Computed values

Within r2SCAN, a Hf$_{Ti}$ center in Ti$_{2}$GaC MAX phase (1 in 16) is found to have a density of states within about 0.4 eV of the Fermi level of 0.352 states/eV per atom.
Mo substituting for Ti in Zr3Ti3Ge2P (P-62m) (1 in 9) was studied in HSE06, where its density of states within about 0.4 eV of the Fermi level equals 0.364 states/eV per atom.
Within BLYP, NbTa4Mo (P-1) is found to have a density of states within about 0.4 eV of the Fermi level of 1.077 states/eV per atom.
Zr$_{3}$Pd$_{4}$Sb$_{4}$ (No. 1) was studied in LDA, where its density of states within about 0.4 eV of the Fermi level equals 0.363 states/eV per atom.
Within PBEsol, Pb$_{2}$Si$_{7}$Ge (No. 8) is found to have a density of states within about 0.4 eV of the Fermi level of 0.121 states/eV per atom and an energy of mixing from PbSi4 and PbGe4 in the Imm2 structure of -5.600 meV/atom.
LaPt$_{4}$Zn$_{6}$ (No. 187) was studied in N12, where its density of states within about 0.4 eV of the Fermi level equals 0.372 states/eV per atom.
La$_{3}$PSe$_{2}$ (No. 12) was studied in r2SCAN, where its density of states within about 0.4 eV of the Fermi level equals 0.457 states/eV per atom.
A Mn$_{Sn}$ center in NiAs-type SnCu (1 in 16) was studied in PBEsol, where its density of states within about 0.4 eV of the Fermi level equals 0.340 states/eV per atom, its spin polarisation near the Fermi level equals -6.61 %, its net spin moment of the cell equals 4.47 μB and its largest spin moment on one atom equals 4.114 μB.
A P$_{Se}$ center in famatinite-type Cu$_{3}$AsSe$_{4}$ (1 in 16) was studied in SOGGA, where its density of states within about 0.4 eV of the Fermi level equals 0.387 states/eV per atom.
Within r2SCAN, a V$_{Ir}^{0}$ center (site 2 of 3) in TaIr$_{5}$ (No. 65) (36-atom cell) is found to have a density of states within about 0.4 eV of the Fermi level of 0.677 states/eV per atom.
Within vdW-DF-cx, a V$_{Ag}^{0}$ center in AuAg$_{2}$Sn (No. 123) (32-atom cell) is found to have a density of states within about 0.4 eV of the Fermi level of 0.325 states/eV per atom.
Hf2Se3Te (Cm) was studied in rVV10, where its density of states within about 0.4 eV of the Fermi level equals 0.166 states/eV per atom.
A neutral Al-on-Ga antisite in Co3GaAl3 (R-3m) (28-atom cell) was studied in LDA, where its density of states within about 0.4 eV of the Fermi level equals 0.552 states/eV per atom, its spin polarisation near the Fermi level equals 5.60 %, its net spin moment of the cell equals 2.616 μB and its largest spin moment on one atom equals 0.230 μB.
Within HSE06, Y3Ga (Cmmm) is found to have a density of states within about 0.4 eV of the Fermi level of 0.866 states/eV per atom, a shear modulus (Hill average) of 30.30 GPa, a Young's modulus (Hill average) of 75.61 GPa, a Poisson's ratio (Hill average) of 0.248, a longitudinal speed of sound in a polycrystal of 4.297 km/s and a transverse speed of sound in a polycrystal of 2.488 km/s.
Co$_{2}$ZrSi$_{2}$ (No. 139) was studied in r2SCAN, where its density of states within about 0.4 eV of the Fermi level equals 0.495 states/eV per atom, its shear modulus (Hill average) equals 126.3 GPa, its Young's modulus (Hill average) equals 312.9 GPa, its elastic constant C11 equals 346.3 GPa, its elastic constant C12 equals 128.4 GPa and its elastic constant C13 equals 122.4 GPa.
YPt$_{2}$Pd (No. 123) was studied in PBEsol, where its density of states within about 0.4 eV of the Fermi level equals 0.671 states/eV per atom.